First-principles data

| Crystal | Space group | Method | Elastic constant (C44) [GPa] | Elastic constant (C55) [GPa] | Elastic constant (C66) [GPa] |
|---|---|---|---|---|---|
| ThOs2B2 (thorium osmium boride) | Fddd | r2SCAN meta-GGA | 43.6 | 93.3 | 42.2 |